cubic CoCuBeSi (F$\bar{4}$3m, no. 216), hydrogen in an interstitial position (H$_{\mathrm{i}}$) / r2SCAN / change in total magnetization of the cell upon insertion of one H atom: 2.61 Bohr magnetons
Ag23PbHgO4(PO4)7 (P1), (001) surface / r2SCAN (remark: perhaps lowered by a distortion) / surface energy σ: 0.50 J m⁻²
orthorhombic Al$_{2}$Te$_{2}$Se (Cmc2$_{1}$, no. 36), carriers: electrons / HSE06 with spin-orbit coupling where it matters, at 300 K / electron density-of-states effective mass (HSE06): 0.74 m₀
Mg7Be8InS16 (P1) / r2SCANh / theoretical energy band gap: 1.50 eV
tetragonal NaCaPd$_{6}$ (P4/mmm, no. 123) / r2SCAN / bulk modulus B$_{0}$: 110 GPa
orthorhombic ZnF$_{2}$ (Pnma, no. 62) / r2SCAN / E$_{f}$: -2.55 eV/atom [observed: ZnF2 (P42/mnm): formation enthalpy -764.4 kJ/mol (298 K, fluorine bomb calorimetry)]
full-Heusler Fe$_{2}$TaAl / TASK / theoretical energy difference ΔE$_{g}$ between the smallest direct and fundamental band gaps in TASK: 0.05 eV
α-Be$_{3}$N$_{2}$, copper in an interstitial position (Cu$_{\mathrm{i}}$) / a hydrogen-like model (on r2SCAN's band mass) (remark: a hydrogen-like estimate) / depth of the donor charge transition level from the CBM: 0.05 eV / min(E$_{T}$ − E$_{V}$, E$_{C}$ − E$_{T}$) for the deepest defect level: 0.05 eV